Calculated properties

r²SCAN predicts that orthorhombic Tl$_{3}$NbO$_{4}$ [Imm2] has an average volume per atom of 21.4 A^3/atom. AM05 predicts that MoNiAl2 [Fm-3m] has an average volume per atom of 13.3 A^3/atom. rMS-RPBEl gives AuBe5-type ZrNi5 [F-43m] an average volume per atom of 12.3 A^3/atom. r²SCAN predicts that rhombohedral ordered Cd$_{0.2}$Zn$_{0.8}$Se$_{0.4}$Te$_{0.6}$ [R3m] (+1% [1$\bar{1}$00] uniaxial strain) has an average volume per atom of 27.5 A^3/atom. rigid-ion Morse (force field) predicts that orthorhombic SrZn$_{2}$O$_{3}$ [Immm] (ε$_{biax}$ = -4.5% in the (001) plane) has an average volume per atom of 11.4 A^3/atom. r²SCAN gives 2H-YCuO2 [P63/mmc] (at 2.5 GPa) an average volume per atom of 15.0 A^3/atom. PET-OMAD-S (machine-learned potential) gives tetragonal Y$_{2}$PtIn [P4/mmm] an average volume per atom of 23.1 A^3/atom. SCAN+rVV10 predicts that trigonal Al$_{2}$BPAs$_{2}$ [P3m1] (at p = 6 GPa) has an average volume per atom of 17.9 A^3/atom.